DFT results

[r²SCAN with half a core hole] amorphous InGaZnO4 with a low mass density of 5.24 g cm⁻³, O atom (neighbours Ga at 1.89 Å (which has 4 O), In at 2.12 Å (3 O), In at 2.15 Å (5 O); 3.39 Å from the defect) at an O vacancy (charge 0; the missing O was bonded to 2 In and 2 Zn; nearest metals In at 1.5 Å, Zn at 2.3 Å, In at 2.3 Å, Zn at 3.3 Å and Ga at 3.4 Å), broadened by 1 eV, energy scale aligned to the experimental peak of ZnO (remark: not checked against measurements; a learned potential made the glass): peak cross-section of the O K-edge absorption (1st of 3 peaks) = 0.77 Mb, peak cross-section of the O K-edge absorption (2nd of 3 peaks) = 1.28 Mb, peak cross-section of the O K-edge absorption (3rd of 3 peaks) = 0.58 Mb
[LAK with a full core hole on r²SCAN geometries] am-Ga2O3, O atom (neighbours Ga at 1.86 Å (which has 5 O), Ga at 1.88 Å (4 O), Ga at 1.90 Å (5 O)), defect-free, quenched sample 4, rearranged to a lower-energy structure, broadened by 1 eV, energy axis aligned to the experimental ZnO peak (remark: not checked against measurements; a learned potential made the glass): peak cross-section of the O K-edge absorption (1st of 2 peaks) = 1.31 Mb, peak cross-section of the O K-edge absorption (2nd of 2 peaks) = 0.59 Mb
[LAK with a full core hole on r²SCAN geometries] amorphous InGaO_x (In/Ga = 1/1), O atom (neighbours In at 2.12 Å (which has 5 O), In at 2.17 Å (6 O), In at 2.20 Å (6 O), In at 2.30 Å (6 O)), defect-free, melt-quenched sample 3, broadened by 1 eV, energy scale aligned to the experimental peak of ZnO (remark: not checked against measurements; a learned potential made the glass): peak cross-section of the O K-edge absorption (1st of 3 peaks) = 1.18 Mb, peak cross-section of the O K-edge absorption (2nd of 3 peaks) = 0.83 Mb, peak cross-section of the O K-edge absorption (3rd of 3 peaks) = 0.68 Mb
[r²SCAN with half a core hole] amorphous In-Ga-Zn oxide (In:Ga:Zn = 1:3:2), O atom (of a hydroxyl; neighbours Ga at 1.89 Å (which has 4 O), Zn at 2.10 Å (4 O); H at 0.970 Å; 0.97 Å from the defect) at interstitial H (charge +1; as a hydroxyl; nearest metals Ga at 2.3 Å, Zn at 2.4 Å, Ga at 3.3 Å, Zn at 3.3 Å and Zn at 3.4 Å), 1 eV broadening, energy scale calibrated to ZnO's measured peak (remark: not checked against measurements; a learned potential made the glass): peak cross-section of the O K-edge absorption (1st of 2 peaks) = 1.63 Mb, peak cross-section of the O K-edge absorption (2nd of 2 peaks) = 0.65 Mb
[r²SCAN with a full core hole] amorphous In-Ga-Zn oxide (In:Ga:Zn = 1:2:1), O atom (of a hydroxyl; neighbours Ga at 1.85 Å (which has 4 O), In at 2.11 Å (6 O); H at 1.003 Å; 1.0 Å from the defect) at interstitial H (charge +1; as a hydroxyl; nearest metals Ga at 2.5 Å, Ga at 2.5 Å, In at 2.6 Å, Ga at 2.9 Å and Ga at 3.3 Å), 1 eV broadening, energy scale calibrated to ZnO's measured peak (remark: not checked against measurements; a learned potential made the glass): peak cross-section of the O K-edge absorption (1st of 3 peaks) = 0.70 Mb, peak cross-section of the O K-edge absorption (2nd of 3 peaks) = 1.89 Mb, peak cross-section of the O K-edge absorption (3rd of 3 peaks) = 0.49 Mb
[r²SCAN with half a core hole] amorphous InGaZnO_x (In/Ga/Zn molar ratio 2/2/1), O atom (neighbours In at 2.09 Å (which has 6 O), In at 2.14 Å (6 O), In at 2.15 Å (5 O), Zn at 2.15 Å (5 O)), defect-free, melt-quenched sample 2, broadened by 1 eV, energy scale aligned to the experimental peak of ZnO (remark: not checked against measurements; a learned potential made the glass): peak cross-section of the O K-edge absorption (1st of 2 peaks) = 1.36 Mb, peak cross-section of the O K-edge absorption (2nd of 2 peaks) = 1.05 Mb
[r²SCAN with half a core hole] amorphous InGaZnO_x (In/Ga/Zn molar ratio 1/1/2), O atom (neighbours Ga at 1.83 Å (which has 4 O), Zn at 1.94 Å (4 O), Zn at 1.94 Å (5 O)), defect-free, melt-quenched sample 4, broadened by 1 eV, energy scale aligned to the experimental peak of ZnO (remark: not checked against measurements; a learned potential made the glass): peak cross-section of the O K-edge absorption (1st of 2 peaks) = 1.06 Mb, peak cross-section of the O K-edge absorption (2nd of 2 peaks) = 1.11 Mb
[r²SCAN with half a core hole] amorphous In-Ga-Zn oxide (In:Ga:Zn = 10:1:1), O atom (neighbours In at 2.05 Å (which has 4 O), In at 2.05 Å (5 O), In at 2.07 Å (5 O)), defect-free, quenched sample 3, 1 eV broadening, energy scale calibrated to ZnO's measured peak (remark: not checked against measurements; a learned potential made the glass): peak cross-section of the O K-edge absorption (1st of 3 peaks) = 0.80 Mb, peak cross-section of the O K-edge absorption (2nd of 3 peaks) = 0.94 Mb, peak cross-section of the O K-edge absorption (3rd of 3 peaks) = 0.95 Mb